amorphous In-Zn oxide (In:Zn = 1:3), O atom (bonded to 4 Zn at 1.90 to 2.06 Å), defect-free, quenched sample 2
functional: LAK on r2SCAN geometries
remark: such values missed their lab check; a learned potential made the glass
oxygen-17 quadrupolar coupling C_Q: 1.35 MHz